Computed values

We ran HISS on interstitial O near the orthorhombic Hf$_{0.5}$Zr$_{0.5}$O$_2$(100)/amorphous SiO$_2$ interface (1.6 Å into the orthorhombic Hf0.5Zr0.5O2 from interface 2, bonded to 2 Hf + 1 O + 1 Zr at charge +2, bonded to 1 Hf + 2 Zr at charge -2) (remark: one site in one model; includes a wider rearrangement of the stack; the defect moves or rebonds away from this site; the same calculation in HSE06 missed its lab check) and found that its ε(0/-2) above the valence band of orthorhombic-phase Hf$_{0.5}$Zr$_{0.5}$O$_2$ is 2.67 eV.